DFT results

Calculations on Ba₄Sb₂O(101) [I4/mmm] with a SrZn₂As₂(101̄1) [P3̄m1] overlayer with r²SCAN+rVV10 with HSE06 band edges yield a valence band offset (SrZn₂As₂ relative to Ba₄Sb₂O) of 0.0431 eV and a conduction band offset (SrZn₂As₂ relative to Ba₄Sb₂O) of 0.175 eV.

With r²SCAN+rVV10 with HSE06 band edges, we obtain for C2 BaTi2O5(10-1) on R-3m KYS2(10-14) a valence band offset (BaTi₂O₅ relative to KYS₂) of -0.804 eV and a conduction band offset (BaTi₂O₅ relative to KYS₂) of -0.486 eV.

With r²SCAN+rVV10 with HSE06 band edges, we obtain for ZnO(101̄0) [P6₃mc] with a Ba₂OTe(001) [P4/nmm] overlayer a valence band offset (Ba₂OTe relative to ZnO) of 1.36 eV and a conduction band offset (Ba₂OTe relative to ZnO) of 1.25 eV.

Calculations on GaAs(110) [F4̄3m] with a MgBr₂(0001) [P3̄m1] overlayer, lattice match 3 with r²SCAN+rVV10 with HSE06 band edges yield a valence band offset (MgBr₂ relative to GaAs) of -2.75 eV and a conduction band offset (MgBr₂ relative to GaAs) of 1.41 eV.

Calculations on P4/nmm ThOTe(001) on Fm-3m NaBr(100) with r²SCAN+rVV10 with HSE06 band edges yield a valence band offset (ThOTe relative to NaBr) of 1.71 eV and a conduction band offset (ThOTe relative to NaBr) of -3.08 eV.

With r²SCAN+rVV10 with HSE06 band edges, we obtain for 4H SiC(10-10) on Pnnm RuP2(001) a valence band offset (SiC relative to RuP₂) of -0.910 eV and a conduction band offset (SiC relative to RuP₂) of 1.19 eV.

With r²SCAN+rVV10 with HSE06 band edges, we obtain for SrO(100) [Fm3̄m] with a MgSiAs₂(001) [I4̄2d] overlayer a valence band offset (MgSiAs₂ relative to SrO) of 1.07 eV and a conduction band offset (MgSiAs₂ relative to SrO) of -1.95 eV.

With r²SCAN+rVV10 with HSE06 band edges, we obtain for WSe₂(0001) [P6₃/mmc] with a MoS₂(0001) [P6₃/mmc] overlayer a valence band offset (MoS₂ relative to WSe₂) of -0.580 eV and a conduction band offset (MoS₂ relative to WSe₂) of -0.549 eV. In the lab, the interface of WSe2 with MoS2 shows a valence band offset of 0.83 eV (WSe2's edge is the higher, stacked monolayer heterobilayer) and a conduction band offset of 0.76 eV (WSe2's edge is the higher, stacked monolayer heterobilayer).

Calculations on AlGa₃N₄(010) [Cm] [wurtzite (11-20)] with a CaZnF₄(001) [I4₁/a] overlayer with r²SCAN+rVV10 with HSE06 band edges yield a valence band offset (CaZnF₄ relative to AlGa₃N₄) of -3.34 eV and a conduction band offset (CaZnF₄ relative to AlGa₃N₄) of 0.749 eV.

With r²SCAN+rVV10 with HSE06 band edges, we obtain for P(010) [Cmce] with a BaS(100) [Fm3̄m] overlayer a valence band offset (BaS relative to P) of -0.825 eV and a conduction band offset (BaS relative to P) of 1.85 eV.

With r²SCAN+rVV10 with HSE06 band edges, we obtain for TaON(100) [P2₁/c] with a ZrO₂(100) [Pca2₁] overlayer a valence band offset (ZrO₂ relative to TaON) of -1.36 eV and a conduction band offset (ZrO₂ relative to TaON) of 1.07 eV.

Calculations on ZnO(101̄0) [P6₃mc] with a Ga₂O₃(011̄2) [R3̄c] overlayer with r²SCAN+rVV10 with HSE06 band edges yield a valence band offset (Ga₂O₃ relative to ZnO) of -1.13 eV and a conduction band offset (Ga₂O₃ relative to ZnO) of 0.979 eV.

Calculations on CaNb₂O₄(010) [Pbcm] with a TiS₂(0001) [P3̄m1] overlayer with r²SCAN+rVV10 with HSE06 band edges yield a valence band offset (TiS₂ relative to CaNb₂O₄) of -0.240 eV and a conduction band offset (TiS₂ relative to CaNb₂O₄) of -1.72 eV.

Calculations on ZnTe(100) [F4̄3m] with a MoO₃(100) [Pnma] overlayer with r²SCAN+rVV10 with HSE06 band edges yield a valence band offset (MoO₃ relative to ZnTe) of -2.87 eV and a conduction band offset (MoO₃ relative to ZnTe) of -1.70 eV.

Calculations on AlSb(100) [F4̄3m] with a ZnSe₂(100) [Pa3̄] overlayer with r²SCAN+rVV10 with HSE06 band edges yield a valence band offset (ZnSe₂ relative to AlSb) of -0.487 eV and a conduction band offset (ZnSe₂ relative to AlSb) of -0.388 eV.

Calculations on Ba₂Bi₂O₅(101̄) [P2₁/c] with a Bi₂Te₃(0001) [R3̄m] overlayer with r²SCAN+rVV10 with HSE06 band edges yield a valence band offset (Bi₂Te₃ relative to Ba₂Bi₂O₅) of -0.341 eV and a conduction band offset (Bi₂Te₃ relative to Ba₂Bi₂O₅) of -2.81 eV.

With r²SCAN+rVV10 with HSE06 band edges, we obtain for Ag₂O₃(010) [Fdd2] with a TiO₂(112) [I4₁/amd] overlayer, lattice match 2 a valence band offset (TiO₂ relative to Ag₂O₃) of -0.512 eV and a conduction band offset (TiO₂ relative to Ag₂O₃) of 1.38 eV.

With r²SCAN+rVV10 with HSE06 band edges, we obtain for P63/m Si3N4(0001) on R-3m CdCl2(0001) a valence band offset (Si₃N₄ relative to CdCl₂) of 2.65 eV and a conduction band offset (Si₃N₄ relative to CdCl₂) of 3.58 eV.

With r²SCAN+rVV10 with HSE06 band edges, we obtain for P-3m1 Ba5Nb4O15(0001) on P-3m1 La2O3(0001) a valence band offset (Ba₅Nb₄O₁₅ relative to La₂O₃) of -1.03 eV and a conduction band offset (Ba₅Nb₄O₁₅ relative to La₂O₃) of -2.20 eV.

Calculations on AlInP₂(100) [P4̄m2] [zincblende (110)] with a Ba₃In₂O₆(001) [I4/mmm] overlayer, lattice match 3 with r²SCAN+rVV10 with HSE06 band edges yield a valence band offset (Ba₃In₂O₆ relative to AlInP₂) of -1.67 eV and a conduction band offset (Ba₃In₂O₆ relative to AlInP₂) of -1.74 eV.

With r²SCAN+rVV10 with HSE06 band edges, we obtain for P4/nmm PrOCl(001) on Fd-3m Ge(100), fit 2 (remark: 4f levels left out) a valence band offset (PrOCl relative to Ge) of -3.57 eV and a conduction band offset (PrOCl relative to Ge) of 1.65 eV.

Calculations on MgAl₂O₄(111) [Fd3̄m] with a Ca₂SnO₄(010) [Pbam] overlayer with r²SCAN+rVV10 with HSE06 band edges yield a valence band offset (Ca₂SnO₄ relative to MgAl₂O₄) of 1.13 eV and a conduction band offset (Ca₂SnO₄ relative to MgAl₂O₄) of -1.66 eV.

With r²SCAN+rVV10 with HSE06 band edges, we obtain for Cu₂ZnSnS₄(100) [I4̄] with a SnO(001) [P4/nmm] overlayer a valence band offset (SnO relative to Cu₂ZnSnS₄) of 0.418 eV and a conduction band offset (SnO relative to Cu₂ZnSnS₄) of -0.669 eV.

With r²SCAN+rVV10 with HSE06 band edges, we obtain for Sr₃Sn₂O₇(100) [Cmcm] with an InPS₄(100) [I4̄] overlayer a valence band offset (InPS₄ relative to Sr₃Sn₂O₇) of -0.986 eV and a conduction band offset (InPS₄ relative to Sr₃Sn₂O₇) of -1.65 eV.

Calculations on CuGaSe₂(101) [I4̄2d] with a SrWO₄(101) [I4₁/a] overlayer with r²SCAN+rVV10 with HSE06 band edges yield a valence band offset (SrWO₄ relative to CuGaSe₂) of -3.36 eV and a conduction band offset (SrWO₄ relative to CuGaSe₂) of 1.22 eV.

With r²SCAN+rVV10 with HSE06 band edges, we obtain for TaON(100) [P2₁/c] with a KAlF₄(001) [P4/mbm] overlayer a valence band offset (KAlF₄ relative to TaON) of -0.851 eV and a conduction band offset (KAlF₄ relative to TaON) of 5.77 eV.

With r²SCAN+rVV10 with HSE06 band edges, we obtain for Ge(110) [Fd3̄m] with a Cu₂WS₄(001) [I4̄2m] overlayer, lattice match 2 a valence band offset (Cu₂WS₄ relative to Ge) of -1.73 eV and a conduction band offset (Cu₂WS₄ relative to Ge) of -0.103 eV.

With r²SCAN+rVV10 with HSE06 band edges, we obtain for Ca₃AsN(110) [Pnma] with a ZnO(0001)A [P6₃mc] overlayer a valence band offset (ZnO relative to Ca₃AsN) of -1.91 eV and a conduction band offset (ZnO relative to Ca₃AsN) of -1.02 eV.

With r²SCAN+rVV10 with HSE06 band edges, we obtain for Fm-3m RbBr(110) on Pnnm InS(100) a valence band offset (RbBr relative to InS) of 0.652 eV and a conduction band offset (RbBr relative to InS) of 4.12 eV.

Calculations on GaAs(110) [F4̄3m] with a Na₃AgO₂(112) [Ibam] overlayer with r²SCAN+rVV10 with HSE06 band edges yield a valence band offset (Na₃AgO₂ relative to GaAs) of -0.335 eV and a conduction band offset (Na₃AgO₂ relative to GaAs) of 0.654 eV.

Calculations on CdSe(101̄0) [P6₃mc] with a SrHBr(001) [P4/nmm] overlayer with r²SCAN+rVV10 with HSE06 band edges yield a valence band offset (SrHBr relative to CdSe) of -0.731 eV and a conduction band offset (SrHBr relative to CdSe) of 2.59 eV.

With r²SCAN+rVV10 with HSE06 band edges, we obtain for PbTiO₃(100) [P4mm] with a GaSb(110) [F4̄3m] overlayer a valence band offset (GaSb relative to PbTiO₃) of 2.14 eV and a conduction band offset (GaSb relative to PbTiO₃) of -0.101 eV.